First-principles data

With LDA, we obtain for wurtzite-structure GaN ((0001) film with ε_xx = ε_yy = -1% in the film plane, single domain) (remark: not checked against measurements) a 33 component of the piezoelectric stress tensor e of 0.71 C/m², a 31 component of the piezoelectric stress tensor e of -0.56 C/m², a 15 component of the piezoelectric stress tensor e of -0.37 C/m² and an effective e31 of a clamped film of -0.74 C/m². Calculations on Mg on Si's site in beta-Si3N4 (P63/m) (charge -2, no free-carrier scattering, 1e20 defects/cm³) with r²SCAN + T-matrix and Boltzmann transport (remark: this method missed its lab check on dopants that give free carriers; the defect's scattering is probably a little low; this method makes the pure crystal's conductivity far too high) yield an in-plane (⊥ c) lattice thermal conductivity at 300 K of 83.8 W/m·K and a lattice thermal conductivity along the c axis at 300 K of 155 W/m·K. Calculations on a nearest-neighbor C_O–H_i pair in corundum (aluminum(III) oxide) (q = 0, point group C1) with RPBE at r²SCAN's lattice yield a bond length r(H–C) in the defect centre of 1.092 Å. With binary-encounter-Bethe (BEB) theory on Hartree-Fock orbitals with an ωB97M-V threshold, we obtain for gaseous C2HF5 (name: pentafluoroethane) (remark: not checked against measurements; its ionization threshold is unsure) a 200 eV total electron ionisation (EI) cross-section of 7.21 Å², a 500 eV total electron ionisation (EI) cross-section of 4.90 Å² and a 1000 eV total electron ionisation (EI) cross-section of 3.16 Å².